{"formula": "Mo2GaC", "sg": "C2/m", "xc": "r2SCAN meta-GGA", "11 component of the elastic stiffness tensor in Voigt notation [GPa]": 353, "12 component of the elastic stiffness tensor in Voigt notation [GPa]": 119, "13 component of the elastic stiffness tensor in Voigt notation [GPa]": 165, "22 component of the elastic stiffness tensor in Voigt notation [GPa]": 326, "23 component of the elastic stiffness tensor in Voigt notation [GPa]": 104, "33 component of the elastic stiffness tensor in Voigt notation [GPa]": 368}
{"formula": "Ca3Mg7Cu2", "sg": "R-3m", "xc": "r2SCAN meta-GGA", "optical reflectivity R at 450 nm [%]": 67, "optical reflectivity R at 550 nm [%]": 76, "optical reflectivity R at 633 nm [%]": 82, "optical reflectivity R at 650 nm [%]": 83}
{"formula": "La4As3Te", "sg": "Pmmm", "xc": "r2SCAN+rVV10", "main component V_zz of the EFG tensor at Te [×10²¹ V/m²]": -4.47, "asymmetry parameter of the electric field gradient at Te": 0.12}
{"formula": "La10Si3Sb3", "sg": "P-62m", "xc": "r2SCAN meta-GGA", "Sb 5s PDOS per atom integrated over occupied states": 1.5, "centre of gravity of the occupied Sb 5s states with respect to the Fermi energy [eV]": -9.39, "Sb 5p PDOS per atom integrated over occupied states": 3.6, "centre of gravity of the occupied Sb 5p states with respect to the Fermi energy [eV]": -2.71}